amorphous SiO2 with 4.1 OH per nm², reaction O-[C3H9Si]* + AlHMe2 → O-AlHMe* + [C3H9Si]Me (AlHMe2 = hydridodimethylaluminium) at a full inhibitor layer of (dimethylamino)trimethylsilane (bound by SiMe3(NMe2) + H* → SiC3H9* + C2H7N; 2.8 per nm²), less one molecule per cell,, 1.45 nm² cell by optB88-vdW//r2SCAN+rVV10 (remark: not checked against measurements; one patch of a glass that a learned potential made; the slab has a lower form) → energy of the transition state with respect to the separated reactants 0.66 eV, activation energy from the adsorbed state 1.66 eV, reaction energy to the adsorbed products, relative to the separated reactants -0.43 eV, reaction energy including product desorption, relative to the separated reactants -0.44 eV
clean Cu(111) surface, reaction Ru(tmm)(CO)3 → Ru(CO)3* + tmm* (Ru(tmm)(CO)3 = tricarbonyl(trimethylenemethane)ruthenium) at a full inhibitor layer of butyltrihydroxysilane (bound by Si(nBu)(OH)3 → SiC4H11O3* + ½ H2; 5.4 per nm²), less one molecule per cell,, lateral cell area: 1.48 nm² by rev-vdW-DF2//r2SCAN+rVV10 (remark: not checked against measurements; a lower path may exist; a surface atom is drawn up, over an unknown barrier; from a constrained structure, not a true saddle; its electronic state is in doubt; the inhibitors move aside, over an unknown barrier; the reference layer relaxed to a lower form) → energy of the transition state with respect to the separated reactants 3.82 eV, activation energy from the adsorbed state 4.15 eV, change in transition-state energy on inhibition, inhibited minus uninhibited, most favourable site on each surface 3.82 eV
W(110), with half a layer of O in threefold hollows (2×1), reaction [C4H9S]* + Ru(EtCp)2 → EtCp* + [C4H9S]Ru(EtCp) (Ru(EtCp)2 = bis(ethylcyclopentadienyl)ruthenium) at a full inhibitor layer of butanethiol (bound by BuSH → C4H9S* + ½ H2; 5.3 per nm²), 1.70 nm² cell by optB88-vdW//r2SCAN+rVV10 (remark: not checked against measurements; an inhibitor lifts off the surface, over an unknown barrier; from a constrained structure, not a true saddle) → energy of the transition state with respect to the separated reactants 5.29 eV, activation energy from the adsorbed state 6.10 eV
amorphous HfO2 with 6.7 OH per 100 Å² of surface, reaction O-H* + InCp → O-In* + CpH (InCp = (cyclopentadienyl)indium) at a full inhibitor layer of (dimethylamino)trimethylsilane (bound by SiMe3(NMe2) + H* → SiC3H9* + C2H7N; 2.5 per nm²), lateral cell area: 1.19 nm² by rev-vdW-DF2//r2SCAN+rVV10 (remark: not checked against measurements; one patch of a glass that a learned potential made) → energy of the transition state with respect to the separated reactants 0.64 eV, activation energy from the adsorbed state 1.18 eV, change in transition-state energy on inhibition, inhibited minus uninhibited, most favourable site on each surface 0.65 eV, reaction energy to the adsorbed products, relative to the separated reactants -0.25 eV, reaction energy including product desorption, relative to the separated reactants 0.15 eV
clean Ru(0001) surface, reaction MoO2(acac)2 → C10H13MoO6* + H* (by C-H scission; MoO2(acac)2 = bis(acetylacetonato)dioxomolybdenum), lateral cell area: 1.57 nm² by RPBE//r2SCAN+rVV10 (remark: r2SCAN+rVV10 missed its lab check on barriers; a structure isn't fully relaxed) → energy of the transition state with respect to the separated reactants 0.36 eV
clean (100) surface of TiN, reaction CCTBA → Co2(CO)5(C6H10)* + CO* (CCTBA = dicobalt hexacarbonyl tert-butylacetylene) at a full inhibitor layer of butanethiol (bound by BuSH → C4H9S* + ½ H2; 5.6 per nm²), less one molecule per cell,, lateral cell area: 1.78 nm² by optB88-vdW//r2SCAN+rVV10 (remark: not checked against measurements; from a constrained structure, not a true saddle; the reference layer relaxed to a lower form) → energy of the transition state with respect to the separated reactants 4.10 eV, change in transition-state energy on inhibition, inhibited minus uninhibited, most favourable site on each surface 5.86 eV
hydroxylated rutile SnO2(110) with terminal and bridging OH at 4.7 and 4.7 per nm² respectively, reaction O-H* + HfCl4 → O-HfCl3* + HCl at a full inhibitor layer of (dimethylamino)trimethylsilane (bound by SiMe3(NMe2) + H* → SiC3H9* + C2H7N; 2.3 per nm²), less one molecule per cell,, lateral cell area: 1.29 nm² by HSE06-D3(BJ)//r2SCAN+rVV10 (remark: not checked against measurements; an unconfirmed saddle; sensitive to the slab's thickness) → energy of the transition state with respect to the separated reactants -1.30 eV, activation energy from the adsorbed state 0.77 eV, change in transition-state energy on inhibition, inhibited minus uninhibited, most favourable site on each surface -0.03 eV
amorphous Al2O3 with 7.2 OH per 100 Å² of surface, reaction O-H* + MoCl5 → O-MoCl4* + HCl at a full inhibitor layer of octylphosphonic acid (bound by OctPO3H2 → OctPO3H2*; 4.5 per nm²), lateral cell area: 1.11 nm² by HSE06-D3(BJ)//r2SCAN+rVV10 (remark: not checked against measurements; from a constrained structure, not a true saddle; one patch of a glass that a learned potential made; the reference layer relaxed to a lower form; the slab has a lower form) → energy of the transition state with respect to the separated reactants 4.77 eV, activation energy from the adsorbed state 5.38 eV, change in transition-state energy on inhibition, inhibited minus uninhibited, most favourable site on each surface 6.21 eV